Simulation summary

The reaction Zr-O + H2 → Zr-H + H-O of one molecule with one Zr-O bond in amorphous Zr2Al2O7 (at one 2.21 Å bond picked as typical, with the attacked Zr bonded to 7 O, and the leaving O to 2 Al and 1 Zr at angles of 97° and 139° to the bond) was studied in r2SCAN+rVV10 (remark: a learned potential made the glass; rough, as the saddle's unstable mode wasn't resolved; the attacked bond doesn't fully break; a higher saddle may lie on the way), where its ZPE(TS) − ZPE(free gas) − ZPE(empty glass) equals 0.22 eV.
polar orthorhombic (Pca21) HfO2 with S on 6.25% of the anion sites (stress-free, Hf32O60S4 cell, single domain, axis 1 the long one and 3 along the polarization as counted from fluorite) was studied in r2SCAN (remark: not checked against measurements), where its piezoelectric coefficient d33 equals -3.2 pm/V, its piezoelectric coefficient d31 equals -1.4 pm/V, its piezoelectric coefficient d32 equals -3.5 pm/V, its piezoelectric coefficient d15 equals -3.8 pm/V, its piezoelectric coefficient d24 equals 8.1 pm/V and its d33,f of a substrate-clamped film along the c axis equals -4.87 pm/V.
a parallel bilayer of boron phosphide sliding from Ab Bc to Ab Ca stacking (registry given bottom first, anions in caps) was studied in HSE06-D3(BJ) on r2SCAN+rVV10 geometries (remark: not checked against measurements), where its change in the electrostatic potential rise from the vacuum below to the vacuum above equals -302.1 mV and its switchable P_2D (half the absolute change in vertical dipole per area) equals 1.338 pC/m.
Within binary-encounter-Bethe (BEB) theory on Hartree-Fock orbitals with an ωB97M-V threshold, gaseous Zn(dmp)2 (name: bis(3-dimethylaminopropyl)zinc) (remark: this method missed its lab check) is found to have a peak total electron-impact ionisation cross-section of 33.4 Å².
Sr-Mo co-doped m-HfO2 (P21/c), 3.12 cat% Sr and 3.12 cat% Mo (cell and ions relaxed to zero stress, single Hf30SrMoO64 SQS cell) was studied in r2SCAN+rVV10, where its average low-frequency dielectric constant at constant strain equals 18.4, its lowest principal static κ at fixed strain equals 14.8, its intermediate principal static dielectric constant at constant strain equals 19.3 and its maximum principal static dielectric constant, strain-clamped equals 20.9.
Pd2Al3 (P-3m1) was studied in PBEsol + non-self-consistent spin-orbit coupling on rescaled r2SCAN geometries (remark: not checked against measurements), where its bulk Sharvin conductance per unit area in the [0001] direction at 300 K equals 0.449 ×10¹⁵ S/m².
Within r2SCAN, a Zn atom (bonded to 3 O; to 4 O without the defect; 1.70 Å from the defect) at an O vacancy (charge 0; the missing O was bonded to 1 In and 3 Zn; nearest metals Zn at 1.7 Å, Zn at 1.7 Å, Zn at 1.7 Å, In at 2.5 Å and In at 3.4 Å) in amorphous InZnO_x (In/Zn = 1/5) (remark: such values missed their lab check; a learned potential made the glass) is found to have an electric quadrupole interaction constant C_Q(⁶⁷Zn) of 18.8 MHz and an EFG asymmetry parameter η of 0.75.
Within r2SCAN+rVV10, initially bare Pd(111), after adsorbing 5.1 Br per nm² (0.79 nm² cell) (remark: its electronic state is in doubt; r2SCAN+rVV10's magnetism here may be an artefact; this method missed its lab check on level shifts) is found to have a work function (WF) of 5.39 eV and a work function change relative to the unmodified surface of 0.14 eV.
Within r2SCAN+rVV10, the band of the rock of CH2 bonded to C and two Rh (one mode per cell) at the reacting site before the step Et* + H* → C2H6 (earlier: C2H6 dissociates at a bond to H) on bare Rh(111) (1.0 nm² cell) (remark: such values missed their lab check in r2SCAN+rVV10) is found to have a harmonic frequency ω of 569 1/cm and a harmonic wavenumber after deuteration (H → D) of 425 1/cm.
Within PBEsol, the band of the O-H stretch of hydrogen-bonded OH bonded to Hf and Si (one mode per cell) at the reacting site before the step O-HfCl3* + H2Se → O-HfCl2(SeH)* + HCl (earlier: HfCl4 binds at O-H and loses Cl as HCl) on α-cristobalite SiO2(101) surface with 4.9 single silanol groups per nm² (1.6 nm² per periodic cell) (remark: such values missed their lab check in r2SCAN+rVV10) is found to have a harmonic frequency ω of 3267 1/cm.
Within LAK on r2SCAN geometries, an O atom (bonded to 3 In at 2.04 to 2.11 Å) (the higher in coupling of 2 such) in am-In2O3 (quenched, defect-free, sample ID 5) (remark: such values missed their lab check; a learned potential made the glass) is found to have a ¹⁷O quadrupolar coupling constant C_Q of 4.96 MHz.
the gas-phase reaction SnCl4 + HBr → SnBrCl3 + HCl was studied in ωB97X-D3(BJ), where its entropy of the singlet transition state relative to the separated reactants at 298 K and 1 bar equals -133.0 J/(mol K) and its ΔE_ZPE (singlet TS minus separated reactants) equals -2.4 kJ mol⁻¹.
Within HSE06, Ga_Hf point defect close to the interface of amorphous HfO2 on amorphous InGa3Zn2O8 (6.1 Å into the amorphous HfO2 from interface 1, at a site bonded to 7 O, Fermi level at the VBM of amorphous InGa3Zn2O8, against α-Ga and hcp Hf) (remark: one site in one model; a hybrid's energy for a metal is a doubtful reference; not checked against measurements) is found to have a formation energy of the 0 charge state of 7.74 eV and a formation energy of the -1 charge state of 9.17 eV.
Within RPBE, the Pd–vacancy pair in alpha-Ti (lowest-energy state along the hop path) (remark: a rival form or path lies close; the same calculation in PBEsol missed its lab check) is found to have a P_min, lowest principal value of the elastic dipole tensor Pij (P > 0 for expansion) of -9.2 eV, an intermediate principal elastic dipole component (sign convention: positive = expansive) of -7.3 eV and a highest principal component of the elastic dipole tensor, P_max (positive for expansion of the host) of -4.4 eV.
Within ωB97M-V//ωB97X-D3(BJ), gaseous Re(CH3O)F5 is found to have a ground-state spin multiplicity (2S+1) of 2.
A Bi substitutional on Y in cubic Y2O3 (Ia-3) (Y site in a shell of 6 O, mean radius 2.28 Å, charge states -3 and -4 with net moments of 1 μB and 0 μB respectively) was studied in r2SCAN (remark: one charge is never the lowest (negative U); it has rearranged away from the named sites; the same atoms are lower as another defect; such values missed their lab check), where its reorganization energy in charge state -3, from the optimized geometry of charge state -4 equals 0.97 eV, its Huang-Rhys parameter for charge state -3, from the relaxed geometry of charge state -4 equals 34, its effective phonon energy ħΩ in charge state -3, along the -3/-4 configuration coordinate equals 23 meV, its reorganization energy in charge state -4, from the optimized geometry of charge state -3 equals 1.02 eV, its Huang-Rhys parameter for charge state -4, from the relaxed geometry of charge state -3 equals 35 and its effective phonon energy ħΩ in charge state -4, along the -3/-4 configuration coordinate equals 23 meV.
In adatom on free-standing 1L 1H-WSe2 with one top-face Se atom exchanged for O was studied in RPBE on r2SCAN+rVV10 geometries (remark: the same calculation in r2SCAN+rVV10 missed its lab check), where its energy of the lowest-energy site referenced to the adatom on the pristine sheet equals 0.03 eV.
Within r2SCAN, a missing oxygen atom near the interface of o-Hf0.5Zr0.5O2(100) on a-Al2O3 (a-Al2O3 side, 3.9 Å from interface 2, site with 3 Al nearest neighbors) (remark: one site in one model; a metastable level in HSE06; not converged with the cell's size; the same calculation in HSE06 missed its lab check) is found to have a trap energy above the o-Hf0.5Zr0.5O2 valence band maximum, +1/0 transition of 2.74 eV.
a shorted FeCAP made of (001)-oriented Pca21 Hf0.5Zr0.5O2 and (111)-oriented, nitrogen-terminated TiN electrodes (8 cation planes thick, ordered alloy, rock-salt TiN strained to fit the film, abrupt single-domain model, polarization counted from cubic fluorite, with 1/2 O added and 1/2 H added for each outermost cation at its top interface, polarized away from the top interface) was studied in LDA on r2SCAN+rVV10 geometries (remark: not checked against measurements; an electrode reconstructed), where its internal electric field along the film normal (positive along the polarization) equals 5.8 MV/cm.
An ordered monolayer of the sulfonic acid C18H38O3S (R-SO3H → RSO3* + ½ H2, R = octadecyl) on pristine Ag(111) was studied in optB88-vdW on rev-vdW-DF2 geometries (remark: this kind of calculation missed its lab check), where its most stable coverage by energy per molecule (among 3.47, 3.97 and 4.63) equals 4.63 molecules/nm².
Within ωB97M-V//r2SCAN+rVV10, the ligand transfer F* + SiBr4 → Br* + SiFBr3, which hands Br to a top Zn atom (originally bonded to 5 F) on ZnF2(110) surface (1.65 nm² slab cell) (remark: not checked against measurements) is found to have an energy of adsorption before the reaction step (negative if bound) of -0.86 eV, an energy of the separated products relative to the separated reactants of -0.98 eV, an energy change from the separated reactants to the products as adsorbed, desorption not included of -1.34 eV and a desorption energy of the gaseous reaction product of 0.36 eV.
A Ga atom (bonded to 4 O; 2.38 Å from the defect) at an O vacancy holding two H (charge +2; as one H on metal and a hydroxyl; the missing O was bonded to 2 Ga and 1 Zn; nearest metals Ga at 1.7 Å, Zn at 2.1 Å, Ga at 2.9 Å, Ga at 3.1 Å and Zn at 3.3 Å) in a-In–Ga–Zn–O with cation ratio In:Ga:Zn = 1:2:1 was studied in r2SCAN (remark: not checked against measurements; a learned potential made the glass; includes a lasting rearrangement of the glass; without the cell's charged background, about 0.2 eV higher per unit of positive charge; with the core hole its sign may differ), where its ΔEB(Ga 1s, initial state) with respect to the pristine-film Ga average equals -0.01 eV and its defect-induced initial-state shift in the Ga 1s binding energy of the same atom equals 0.16 eV.
Within HSE06, Tc on Ti's site in tetragonal SrTiO3 (I4/mcm) (charge 0, spin 3/2, about C1 symmetry, nucleus: O with 1 Tc at 1.97 Å, 1 Ti at 1.99 Å and 3 Sr at 2.65 to 2.77 Å, 1.97 Å from the atom with the most spin) (remark: some of the distortion may be the host's own) is found to have an integrated p spin density inside the atomic PAW sphere of 0.063 electrons.
HfO2 in the polar orthorhombic Pca2_1 structure with La replacing 3.12% and Y replacing 3.12% of the cations, charge-balanced by vacancies on 1.56% of the O sites (cell and ions relaxed to zero stress, single Hf30LaYO63 SQS cell) was studied in PBEsol (remark: not checked against measurements), where its VRH bulk modulus equals 206 GPa and its Hill average of the shear modulus, μH equals 104 GPa.